When H on P's site in zinc-blende BP (F-43m) (charge +2, H relaxed off the site, no free-carrier scattering) is calculated with HSE06 (partly with r2SCAN force constants) + T-matrix and Boltzmann transport (remark: the same calculation in r2SCAN missed its lab check on dopants that give free carriers; from a small supercell, whose images affect the defect strongly), the defect density required to reduce the lattice thermal conductivity by 10% at 300 K is 1.8e+18 per cm³ and the defect density required to reduce the lattice thermal conductivity by 50% at 300 K is 2.4e+19 per cm³.
When Mo on Al's site in wurtzite AlN (P63mc) (charge -1, 4 unpaired electrons, no free-carrier scattering, averaged over directions) is calculated with r2SCAN + T-matrix and Boltzmann transport (remark: this method missed its lab check on dopants that give free carriers; the defect's scattering is probably a little low; leaves out scattering by the defect's spin or reorientation; rough, as an atom is too loosely held to be harmonic), the defect density required to reduce the lattice thermal conductivity by 10% at 300 K is 2e+18 per cm³ and the defect density required to reduce the lattice thermal conductivity by 50% at 300 K is 3.3e+19 per cm³.
When a La substitutional on Si in 4H-CSi (P6_3mc, No. 186) (4H polytype, quasi-cubic (k) Si site, neutral, 1 unpaired electron, averaged over directions) is calculated with HSE06 (partly with r2SCAN force constants) + T-matrix and Boltzmann transport (remark: the same calculation in r2SCAN missed its lab check; leaves out scattering by the defect's spin or reorientation; from a small supercell, whose images affect the defect strongly; the force constants are rough), the defect density required to reduce the lattice thermal conductivity by 10% at 300 K is 9e+17 per cm³ and the defect density required to reduce the lattice thermal conductivity by 50% at 300 K is 2.2e+19 per cm³.
When a Ru substitutional on In in bixbyite In2O3 (S6-symmetric In site, charge +2, 3 unpaired electrons, no free-carrier scattering) is calculated with r2SCAN + T-matrix and Boltzmann transport (remark: this method missed its lab check on dopants that give free carriers; the defect's scattering is probably a little low; leaves out scattering by the defect's spin or reorientation; the change in the bonds probably reaches beyond the atoms calculated), the defect density required to reduce the lattice thermal conductivity by 10% at 300 K is 1.4e+20 per cm³.
When the Sb vacancy in zincblende GaSb (charge +1, no free-carrier scattering) is calculated with r2SCAN + T-matrix and Boltzmann transport (remark: this method missed its lab check on dopants that give free carriers; the defect's scattering is probably a little low; a lower structure may have been missed; this charge state may not be the stable one), the defect density required to reduce the lattice thermal conductivity by 10% at 300 K is 1.3e+18 per cm³ and the defect density required to reduce the lattice thermal conductivity by 50% at 300 K is 2.2e+19 per cm³.
We ran PBEsol (partly with r2SCAN force constants) + T-matrix and Boltzmann transport on Ag on Zn's site in wurtzite ZnO (P63mc) (charge -1, no free-carrier scattering, averaged over directions) (remark: the same calculation in r2SCAN missed its lab check on dopants that give free carriers; the defect's scattering is probably a little low; rough, as an atom is too loosely held to be harmonic) and found that its defect density required to reduce the lattice thermal conductivity by 10% at 300 K is 7.4e+18 per cm³ and its defect density required to reduce the lattice thermal conductivity by 50% at 300 K is 1.2e+20 per cm³.
When Cu on Mg's site in MgO (Fm-3m) (neutral, 1 unpaired electron) is calculated with HSE06 (partly with r2SCAN force constants) + T-matrix and Boltzmann transport (remark: the same calculation in r2SCAN missed its lab check; leaves out scattering by the defect's spin or reorientation; from a small supercell, whose images affect the defect strongly), the defect density required to reduce the lattice thermal conductivity by 10% at 300 K is 2.9e+19 per cm³ and the defect density required to reduce the lattice thermal conductivity by 50% at 300 K is 5e+20 per cm³.
When an As substitutional on O in α-Al2O3 (neutral, 1 unpaired electron, averaged over directions) is calculated with PBEsol (partly with r2SCAN force constants) + T-matrix and Boltzmann transport (remark: the same calculation in r2SCAN missed its lab check; leaves out scattering by the defect's spin or reorientation), the defect density required to reduce the lattice thermal conductivity by 10% at 300 K is 1.6e+19 per cm³ and the defect density required to reduce the lattice thermal conductivity by 50% at 300 K is 2.6e+20 per cm³.